Calculated properties

compound	space group	system	functional	remark	result
CdSnZn2Te4	C2/m	+3% biaxial strain parallel to (010)	HISS	doubtful: this method may have relaxed the cell to another structure than the given one	density of states N(E) averaged over approximately EF ± 0.2 eV 0.075 states/eV per atom; energy relative to the unstrained structure 9.380 meV per atom; average in-plane normal stress (+ tensile, − compressive) 0.678 GPa
TiGe	Cmcm	constrained to the ZrGe lattice	HSE06	-	density of states N(E) averaged over approximately EF ± 0.2 eV 0.498 states/eV per atom; average band velocity magnitude at EF 3.058 10⁵ m/s
V3Ag4	P6/mmm	constrained to the V3Pd4 lattice	LDA	-	density of states N(E) averaged over approximately EF ± 0.2 eV 0.791 states/eV per atom
TaRu5Si4	P4/mmm	-0.75% biaxial strain parallel to (110)	GAM	-	density of states N(E) averaged over approximately EF ± 0.2 eV 0.353 states/eV per atom; average in-plane normal stress (+ tensile, − compressive) -3.841 GPa
WGe2	I4/mmm	-2% biaxial strain parallel to (001)	r2SCAN+rVV10	-	density of states N(E) averaged over approximately EF ± 0.2 eV 0.233 states/eV per atom; average band velocity magnitude at EF 4.860 10⁵ m/s; energy relative to the unstrained structure 17.50 meV per atom; average in-plane normal stress (+ tensile, − compressive) -9.582 GPa
Hf3TaC2N2	P4/mmm	-	r2SCAN	-	density of states N(E) averaged over approximately EF ± 0.2 eV 0.276 states/eV per atom
BaAu2	P6/mmm	-	r2SCAN+SOC	doubtful	density of states N(E) averaged over approximately EF ± 0.2 eV 0.390 states/eV per atom; average band velocity magnitude at EF 5.585 10⁵ m/s
AgCu	R-3m	-	r2SCAN+SOC	-	density of states N(E) averaged over approximately EF ± 0.2 eV 0.275 states/eV per atom; average band velocity magnitude at EF 12.76 10⁵ m/s